With HSE06 on r2SCAN geometries, we obtain for an O atom (bonded to 1 In and 2 Ga; 3.09 Å from the defect) at an O vacancy holding one H (charge +1; as H on metal; the missing O was bonded to 2 In, 1 Ga and 1 Zn; nearest metals Ga at 1.9 Å, Zn at 2.1 Å, In at 2.3 Å, In at 2.7 Å and In at 3.2 Å) in amorphous multicomponent oxide with In, Ga and Zn cations in a mole ratio of 3:2:1 (remark: such values missed their lab check; a learned potential made the glass) a quadrupole coupling C_Q of ¹⁷O of 6.19 MHz.
Calculations on a Si atom (in SiH3; bonded to 3 H, and to N of the surface) of reacted Si2H6 (split into H5NSi (with NH2 from the slab, with no bond to the surface) and SiH3 (on Si)) on (NH₂ + H)/Si(100)-(2×1) (one pair per dimer, all NH₂ on one side of the row) (adsorption density 0.85 nm⁻²) with HSE06 ΔSCF on r2SCAN+rVV10 geometries (remark: not checked against measurements; other products may be lower) yield a core-level Si 2p3/2 binding-energy shift (relative to Si bonded to 3 H and Si in gaseous Si2H6) of -1.15 eV.
Calculations on Ag_Ga in CuAu-type InGaAs₂ (M_tot = 0 μ_B at q = 0, M_tot = 1 μ_B at q = -1) with DFT-HSE06 (remark: the spin is unsure; such barriers missed their lab check, and real ones can be far lower) yield a classical capture barrier from the configuration-coordinate curves (electron capture at charge 0) of 0.75 eV, a Marcus capture barrier (electron capture at charge 0) of 0.99 eV and a Marcus capture barrier (hole capture at charge -1) of 0.03 eV.
With rev-vdW-DF2, we obtain for CH₂CCH/NiAl(100) (Al-terminated) (remark: this method missed its lab check) a formation energy (against CH4(g) and H2(g)) of 2.22 eV.
With DFT-HSE06, we obtain for Ca_Ga in GaN (charge 0, spin 1/2, about Cs symmetry, nucleus: Ga with 4 N at 1.93 to 1.96 Å, 1.96 Å from the atom with the most spin, mean of 2 alike) (remark: the isotropic part lacks core polarization) an isotropic ⁶⁹Ga hyperfine coupling a of -97.0 MHz and an axial ⁶⁹Ga hyperfine coupling b (A∥ = a + 2b) of 1.34 MHz.
With a mean-field microkinetic model on RPBE//rev-vdW-DF2 (worse than guessing on published processes), we obtain for the ABC-type thermal ALD process EtCpRu(DMPD) → O₃ → H₂ for Ru on Ru(101̄1) (doses: 10 Pa for 2 s then 100 Pa for 10 s then 100 Pa for 10 s, with 5 s purges, dmpd: 2,4-dimethylpentadienyl) (remark: this model missed its lab check; the model has no sink for the precursor's carbon, so any that stays limits growth; saturation is unsure, as dense layers rebuild the surface; no growth of Ru; that may be false, as this functional puts deposition too far uphill) a net Ru growth per cycle (100 °C) of 0.00 atoms/nm² and a net Ru growth per cycle (200 °C) of 0.00 atoms/nm².
With DFT-HSE06, we obtain for the Sc_Zr–La_Zr complex in baddeleyite (ZrO₂) (charge -1, spin 1/2, about C1 symmetry, nucleus: Zr with 7 O at 2.03 to 2.35 Å, 3.84 Å from the atom with the most spin) (remark: this charge is never the stable one) a quadrupole coupling eQVzz/h of ⁹¹Zr of -24.5 MHz, a field-gradient asymmetry η of 0.86, a net spin on the atom (in its Voronoi cell) of 0.002 electrons and a net p spin on the atom (in its PAW sphere) of 0.001 electrons.
Calculations on an O atom (bonded to 1 In, 1 Ga and 1 Zn; 2.51 Å from the defect) at an O vacancy holding one H (charge -1; as H on metal; the missing O was bonded to 1 In, 1 Ga and 1 Zn; nearest metals Ga at 1.7 Å, In at 2.2 Å, Zn at 2.4 Å, Zn at 3.1 Å and Zn at 3.2 Å) in amorphous multicomponent oxide with In, Ga and Zn cations in a mole ratio of 1:1:2 with DFT-r2SCAN (remark: not checked against measurements; a learned potential made the glass; it may ionize in a larger cell; metals trap two of the electrons, and in HSE06 such forms are almost never as stable as charge +1; without the cell's charged background, about 0.2 eV higher per unit of positive charge; with the core hole its sign may differ) yield an initial-state O 1s binding-energy shift (relative to its element's mean in the defect-free film) of -0.49 eV and an initial-state O 1s binding-energy shift (relative to the same atom without the defect) of -0.16 eV.
Calculations on a (111) superlattice of perovskite CaTiO3 and CaZrO3 (2 and 2 cation planes in turn, stress-free, space group Pc, pseudocubic axes a ≤ b ≤ c) with r2SCAN+rVV10 (remark: not checked against measurements) yield a lattice constant a of 3.898 Å, a lattice constant b of 3.912 Å, a lattice constant c of 3.912 Å, a volume per formula unit of 59.63 Å³, a mean bond angle at the anions that join octahedra of 149.2 degrees and a largest deviation of a cell angle from 90° of 1.6 degrees.
Calculations on the decomposition of CH₃CH₂I* into C₂H₅* and I* over Ir(111) with MeCp preadsorbed at 1.9 × 10¹⁴ cm⁻² (periodic surface cell of 1.61 square nanometres) with optB88-vdW//rev-vdW-DF2 (remark: not checked against measurements) yield a reaction energy (each species adsorbed separately) of -1.18 eV.
Calculations on a hydroxyl's H at interstitial H (charge +1) in amorphous ternary oxide containing gallium and zinc in a mole ratio of 5 to 1 with HSE06 on r2SCAN geometries (remark: such values missed their lab check, which had only other elements; a learned potential made the glass; some sites include a lasting rearrangement of the glass) yield a size of the quadrupole coupling C_Q of ²H (mean over the 4 sites where its O is bonded to 1 Ga and 1 Zn) of 0.229 MHz.
Calculations on Mo self-diffusion along the coincidence interface of Mo(110) with N-terminated TiN(111) (coincidence-site match of 14:13 surface cells, θ = 0.8°, TiN strain 0.2%, -2.7%) with DFT-PBEsol (remark: the same calculation in r2SCAN missed its lab check; an idealized interface; may depend on the cell's width) yield a formation energy of the Mo vacancy of 1.69 eV and a formation energy of the Mo self-interstitial of 3.93 eV.
With DD-RSH-CAM, we obtain for Sc_Zn in MgZn₃Se₄ (P4̄3m, No. 215) (ordered alloy) (remark: this method missed its lab check on levels) a zero phonon line (hole capture at charge 0) of 3.07 eV, a relaxation energy (hole capture at charge 0) of 0.35 eV, a mean phonon energy (hole capture at charge 0) of 27 meV, a lower bound on the Huang Rhys factor (hole capture at charge 0) of 12.9, a classical barrier to nonradiative capture (hole capture at charge 0) of 5.33 eV and an emission peak if radiative (hole capture at charge 0) of 2.72 eV.
Calculations on RuO4 adsorbed on fluorinated rutile SnO2(110), with 4.7 terminal F and 4.7 bridging F per nm² (coverage 0.78 per nm², intact) with RPBE-D3//r2SCAN+rVV10 (remark: not checked against measurements; depends on the slab's thickness) yield an adsorption energy (negative if bound) of -0.34 eV.
Calculations on H2 adsorbed on Al/Sc-terminated Al3Sc(111) precovered with 8.6 CH3 per nm² (1.16 nm² cell) with RPBE//rev-vdW-DF2 (remark: the same calculation in rev-vdW-DF2 missed its lab check on clean surfaces; it binds differently on the clean surface) yield a change in adsorption energy from the clean surface (positive if weaker) of 0.11 eV.
Calculations on the reaction HCl(g) → HCl(surface, split or whole) on initially adsorbate-free monoclinic WO₃(001) after uptake of 2.8 HCl per nm² (in-plane supercell area: 1.08 nm2) with HSE06//r2SCAN+rVV10 (remark: not checked against measurements) yield a mean reaction energy (from zero up to this coverage) of -0.45 eV and a mean reaction energy (from 1.8 per nm² up to this coverage) of -0.47 eV.
With DFT-HSE06, we obtain for C_S in zinc-blende ZnS (remark: this charge state isn't settled) a distance from the C atom to its nearest neighbour, Zn (charge 0) of 2.04 Å, a displacement of the C atom from the lattice site (charge 0) of 0.09 Å, a distance from the C atom to its nearest neighbour, Zn (charge -1) of 1.98 Å and a displacement of the C atom from the lattice site (charge -1) of 0.09 Å.
With rev-vdW-DF2, we obtain for the reaction Cu(Me-amd)* → Cu* + Me-amd* on Al-terminated θ-CuAl2(001) precovered with 16.4 H per nm² (1.46 nm² cell, Me-amd: N,N'-dimethylacetamidinate) (remark: this method missed its lab check on clean surfaces' barriers; the saddle has no imaginary mode on a rigid slab; the surface itself rearranges; the layer rearranges into a higher form than its reference, and a lower one may exist; the search may have missed a lower arrangement of the layer; may include a further rebuilding of the surface; the clean surface was searched harder than the layer) an energy of the transition state less that on the clean surface, both relative to the gas of 0.01 eV.
Calculations on an O atom (bonded to 3 In and 2 Zn; 3.55 Å from the defect) at interstitial H (charge +1; as a hydroxyl; nearest metals Ga at 2.6 Å, In at 2.6 Å, In at 2.8 Å, In at 3.0 Å and In at 3.3 Å) in amorphous In-Ga-Zn oxide (In:Ga:Zn = 4:1:1) with HSE06 on r2SCAN geometries (remark: such values missed their lab check; a learned potential made the glass; the structure isn't a minimum in HSE06; includes a lasting rearrangement of the glass) yield a quadrupole coupling C_Q of ¹⁷O of 2.70 MHz.
Calculations on an H atom (of a hydroxyl; nearest O at 1.007 and 1.60 Å; its O has Zn at 1.98 Å (which has 4 O), Zn at 2.00 Å (4 O), In at 2.20 Å (5 O)) at interstitial H (charge +1; as a hydroxyl; nearest metals Zn at 2.4 Å, Zn at 2.4 Å, In at 2.6 Å, Ga at 2.7 Å and In at 2.9 Å) in amorphous multicomponent oxide with In, Ga and Zn cations in a mole ratio of 5:1:6 with DFT-r2SCAN (remark: such values missed their lab check, which had only other elements; a learned potential made the glass) yield a quadrupole coupling C_Q of ²H of 0.175 MHz and a field-gradient asymmetry η of 0.05.
With HISS, we obtain for Cl on O's site in amorphous InGaZnO4 of low density (5.53 g/cm³) (at an O site originally bonded to Ga at 1.81 Å, Ga at 1.90 Å, In at 2.14 Å) (remark: a learned potential made the glass; not checked against measurements; one site in one model) a reaction energy of filling the O vacancy (negative if favourable) (from ½Cl2, charge 0 when empty and +1 when filled, Fermi level at the conduction band minimum) of -1.76 eV and a reaction energy of filling the O vacancy (negative if favourable) (from ½Cl2, charge +2 when empty and +1 when filled, Fermi level at the conduction band minimum) of -1.97 eV.
With DFT-r2SCAN, we obtain for potassium hopping between interstitial positions in wurtzite BeO (path: the lowest for long-range travel within one plane, charge +1) (remark: not checked against measurements) a lowest principal value of the saddle's elastic dipole less the ground state's orientation average (positive if it expands the crystal) of -10.2 eV, a middle principal value of the saddle's elastic dipole less the ground state's orientation average (positive if it expands the crystal) of -7.5 eV and a highest principal value of the saddle's elastic dipole less the ground state's orientation average (positive if it expands the crystal) of 18.6 eV.
Calculations on the reactant complex of the gas-phase ligand exchange Ir(acac)(cod) + Al(CH3)3 → Ir(CH3)(cod) + Al(acac)(CH3)2 (singlet; acac: acetylacetonate, cod: 1,5-cyclooctadiene) with ωB97M-V//ωB97X-D3(BJ) (remark: not checked against measurements) yield an enthalpy at 298 K relative to the separated reactants of -65.6 kJ/mol.
With r2SCAN+rVV10, we obtain for the band of the antisymmetric C-H stretch of CH3 bonded to C (4 modes per cell) at the reacting site after the step Ru(dmbd)(CO)3 → Ru(dmbd)(CO)2* + CO* (dmbd = 2,3-dimethylbutadiene) on bare (110)-oriented Mo (slab model with a cell area of 1.1 nm²) (remark: such values missed their lab check in r2SCAN+rVV10; the product may have lower forms) a harmonic wavenumber of the band's lowest mode of 3050 cm-1 and a harmonic wavenumber of the band's highest mode of 3116 cm-1.